monoclinic Na3TbMo2O6 (C2/m, monoclinic) by r2SCAN+U -> m* of holes at 13° from the a-axis 3.6 m0, m*h,b 4.4 m0, effective hole mass along a direction tilted 13° from the normal to the a–b plane 5.2 m0
orthorhombic Sr3BiP (Pnma, orthorhombic) by r2SCAN+rVV10 -> m*h,b 0.62 m0, hole mass along the a-axis 1.2 m0, hole effective mass along the c axis 2.0 m0